DFT results

crystal; space group; functional; energy of formation [eV per atom]
monoclinic BeHI; #14; r2SCAN+rVV10; -0.37